D011 NiAl3: calculated and measured properties

Density: calculated: DFT (PBE) 3.937 g/cm³; r2SCAN meta-GGA 4.05 g/cm³; DFT (PBEsol) 4.036 g/cm³ | measured: 3.95 g/cm³ (ε); 4 g/cm³; 3.957 g/cm³ (X-ray)
Young's modulus: calculated: r2SCAN meta-GGA 185 GPa; DFT (PBEsol) 179 GPa | measured: 138 GPa (single crystal, whisker, along its axis, median)
Formation energy: calculated: MACE-MPA-0 (machine-learned potential) -0.409 eV/atom; DFT (PBE) -0.415 eV/atom; r2SCAN meta-GGA -0.412 eV/atom; SevenNet-0 (machine-learned potential) -0.424 eV/atom; PET-OMat-S (machine-learned potential) -0.4 eV/atom; DFT (PBEsol) -0.423 eV/atom | measured: -150.62 kJ/mol, or -0.39028 eV/atom (formation enthalpy, 298 K); -36 kcal/mol, or -0.39 eV/atom (formation enthalpy, orthorhombic, 298 K); -150.6 kJ/mol, or -0.3902 eV/atom (formation enthalpy)